{"compound": "rutile SnO2", "space_group": "P42/mnm", "system": "Cr on Sn's site, charge +2, spin 1, about C2v symmetry, nucleus: Sn with 6 O at 2.05 to 2.13 Å, 3.16 Å from the atom with the most spin, mean of 2 alike", "method": "HSE", "remark": "the isotropic part lacks core polarization", "principal ¹¹⁹Sn hyperfine value (smallest in size) [MHz]": -193, "principal ¹¹⁹Sn hyperfine value (middle in size) [MHz]": -194, "principal ¹¹⁹Sn hyperfine value (largest in size) [MHz]": -212}